Computed values

Task: estimate the r²SCAN+rVV10 result for the band of the antisymmetric B-H stretch of BH2 bonded to Si (one mode per cell) at the reacting site after the step BH3(g) → BH2* + H* (at two bonded surface atoms (bare Si and bare Si)) on Si(110) covered with hydrogen except at the reacting site (supercell cross-section 1.3 nm²) (remark: the product may have lower forms).
Answer: harmonic frequency 2663 1/cm, anharmonic wavenumber ν̃_anh (Morse approximation) 2564 1/cm and harmonic wavenumber ν̃ of the deuterated analogue (D instead of H) 1989 1/cm

Task: estimate the HSE06 ΔSCF on r²SCAN geometries result for the O atom (of those within 4 Å) whose 1s level changes most at an O vacancy holding one H (charge +1) in a-InGaZnO (In:Ga:Zn = 3:1:1) (remark: not checked against measurements; a learned potential made the glass; some sites include a lasting rearrangement of the glass).
Answer: 1σ of the O 1s CLS (N = 12 sites) 0.43 eV

Q: What does HSE06 on r²SCAN geometries give for an O atom (bonded to 2 In, 1 Ga and 1 Zn; to 1 In, 1 Ga and 1 Zn without the defect; 3.80 Å from the defect) at interstitial H (charge -1; as H on metal; nearest metals Zn at 1.6 Å, Zn at 1.8 Å, In at 2.7 Å, Zn at 3.2 Å and Zn at 3.6 Å) in a-InGaZnO4 (cooling rate 270 K/ps) (remark: such values missed their lab check; a learned potential made the glass; the structure isn't a minimum in HSE06; usually not the lowest form at this charge)?
A: The ¹⁷O quadrupolar coupling constant C_Q is 3.38 MHz.

Task: estimate the RPBE//rev-vdW-DF2 result for the dissociation of adsorbed PH into adsorbed H and P on Mo(110) (remark: not checked against measurements).
Answer: energy change of the surface reaction, each species adsorbed on its own -0.71 eV

Q: What does scalar-relativistic r²SCAN give for the krypton–tantalum neutral-atom pair in isolation (lowest-energy spin-unrestricted solution found)?
A: The expectation value of the total spin-squared operator S² at r = 1.4 Å is 3.76, the expectation value of the total spin-squared operator S² at r = 1.5 Å is 3.77, the expectation value of the total spin-squared operator S² at r = 1.6 Å is 3.77, the expectation value of the total spin-squared operator S² at r = 1.8 Å is 3.79, the expectation value of the total spin-squared operator S² at r = 2 Å is 3.79 and the expectation value of the total spin-squared operator S² at r = 2.2 Å is 8.76.

Q: What does RPBE give for MgAg2Zn (space group Fm-3m) (remark: not checked against measurements)?
A: The combined area of the spin-up and spin-down Fermi surfaces is 33.4 Å⁻², the Fermi velocity averaged over the Fermi surface is 13.5 ×10⁵ m/s and the electronic density of states at the Fermi energy, N(E_F) is 0.279 states/(eV atom).

Q: What does B2GP-PLYP-D3(BJ)//ωB97X-D3(BJ) give for gaseous NbFCl⁺ (triplet, cation of: chlorofluoroniobium) (remark: the singlet is spin-contaminated, so the true gap is probably about twice this)?
A: The singlet–triplet splitting ΔE_ST (singlet minus triplet, no ZPE) is 0.26 eV.

Task: estimate the r²SCAN result for InP:Si (F-43m, [Si] = 1.2×10²¹ cm⁻³, 6.25% of the In sublattice) (ordered neutral dopants, r2SCAN+rVV10 lattice parameters of the pristine host, spin-orbit coupling neglected) (remark: not checked against measurements).
Answer: doped-to-undoped band velocity ratio at the Fermi surface, corrected for supercell band folding 0.95, band-unfolding weight on the Fermi surface 74 %, fraction of the band's weight on silicon at the Fermi surface 7.5 % and replaced-atom character of the undoped band at the Fermi surface 3.7 %

Q: What does harmonic transition-state theory on rev-vdW-DF2 give for the elementary step CH2C(CH2)CH2O* + * → CH2C(CH2)CHO* + H* on Ru(0001) (remark: this method missed its lab check on barriers)?
A: The lg(k_fwd/s⁻¹) at 200 °C is 9.4, the lg(k_fwd/s⁻¹) at 300 °C is 10.1, the lg(k_fwd/s⁻¹) at 400 °C is 10.6 and the log10 of the reverse rate constant in s⁻¹ at 300 °C, per site at unit coverages is 6.0.

Task: estimate the LDA result for monoclinic ZrO2 (P21/c) alloyed with Zn and W at 3.12% and 3.12% of the metal sites, respectively (cell and ions relaxed to zero stress, single Zr30ZnWO64 SQS cell).
Answer: ⟨ε^S⟩, static relative permittivity 20.3, smallest principal component of the clamped static dielectric tensor 16.7, intermediate principal value of the clamped static dielectric tensor 21.2 and largest principal static ε_r at constant strain 23.1

Task: estimate the RPBE//r²SCAN+rVV10 result for the reaction Ga* + F* + Ga(NMe2)3(g) → Ga(NMe2)* + GaF(NMe2)2(g) at a top Ga atom (originally bonded to 5 F) on GaF3(01-12) at its fivefold site (2.01 nm² cell) (remark: not checked against measurements; a state may be metastable; a structure isn't fully relaxed; its electronic state is in doubt).
Answer: reaction energy ΔE for taking up the ligand 0.91 eV

Task: estimate the r²SCAN ΔSCF on r²SCAN+rVV10 geometries result for an N atom (in N2O; bonded to N and O) of reacted N2O (turned into CH3N2O (with CH3 from the slab, on Si)) on α-cristobalite SiO2(101) with 4.9 Si-CH3 per nm² (coverage 0.61 per nm²) (remark: not checked against measurements; other products may be lower; less sure, as electrons probably drifted into a level that the hole pulls down).
Answer: core-level N 1s binding-energy shift (relative to N bonded to N and O in gaseous N2O) -5.51 eV and final-state (screening) part of the N 1s shift (relative to N bonded to N and O in gaseous N2O) -2.39 eV

Task: estimate the HSE06 on r²SCAN geometries result for the O atom (of those within 4 Å) whose 1s level changes most at an O vacancy holding one H (charge +1) in amorphous In-Ga oxide (In:Ga = 3:1) (remark: such values missed their lab check; a learned potential made the glass; some sites include a lasting rearrangement of the glass).
Answer: unsigned ¹⁷O QCC (C_Q), avg. of 12 sites 3.92 MHz, min abs(C_Q) of ¹⁷O over 12 sites 1.63 MHz, max abs(C_Q) of ¹⁷O over 12 sites 7.08 MHz, ¹⁷O NQCC (C_Q) magnitude scatter (1σ, N = 12 sites) 1.64 MHz, absolute value of C_Q(¹⁷O), averaged over the 3 sites with 2 In + 1 Ga coordination 4.59 MHz and size of the quadrupole coupling C_Q of ¹⁷O (mean over the 4 sites where it's bonded to 4 In) 2.81 MHz

Task: estimate the r²SCAN on r²SCAN+rVV10 geometries result for an Al atom (in C2H6Al; bonded to 2 C, and to 2 O of the surface) of reacted AlMe2Cl (split into C2H6Al (on Al and O) and Cl (on Al)) on bare amorphous Al2O3 (coverage 0.90 per nm²) (remark: one small patch, and a learned potential made the glass; other products may be lower).
Answer: ground-state Bader charge of Al 2.37 e, QTAIM charge of Al in the presence of the core hole, including the hole's charge 2.56 e and adsorbate's uptake of Bader electrons in response to core ionisation (overstates the charge transfer) 0.28

Q: What does r²SCAN+rVV10 give for w-ZnO ((0001) epitaxial film, in-plane biaxial strain -1%)?
A: The ρ is 5.828 g/cc, the effective frequency of polar phonons polarized perpendicular to c is 410 1/cm and the effective frequency of polar phonons polarised along c is 398 1/cm.

Q: What does HSE06 give for Mg on Al's site in wurtzite AlN (space group P63mc)?
A: The closest magnesium–nitrogen distance, charge state 0 is 1.99 Å and the Δr(Mg) from the lattice site, q = 0 is 0.10 Å.